Simulation summary

Compound	Symmetry	Case	Method	Remark	Result	measured
rock-salt BaSe	Fm-3m	(110) surface, 11.6 Å film	PBEsol	-	CBM depth below vacuum 2.35 eV	BaSe (cubic, Fm-3m): electron affinity = 0.95 eV (298 K)
ordered Cd0.25Hg0.5Zn0.25S(010)	#8	10.3 Å slab	PBE+D4	doubtful: it includes the strain energy of another functional's geometry	γ_surf 0.44 J/m^2	-
CsRbSb2O6	Fm-3m	Sr substituting for Rb, 1 in 4	LDA	doubtful: it includes the strain energy of another functional's geometry	substitutional energy -5.16 eV	-
AuCuSn2	P-3m1	(10-10) surface, 3.7 Å film	rev-vdW-DF2	doubtful: it includes the strain energy of another functional's geometry	γ_surf 0.70 J/m^2	-